Within HSE12s, monoclinic Au₂La₈Pt(110) surface in C2/m (5.0 Å slab) is found to have a work function of 2.7 eV.
Within DFT-PBEsol, S substituting for P in Rb4CdP2 in R-3m (1 in 8) (remark: doubtful) is found to have a substitution energy of -0.9 eV.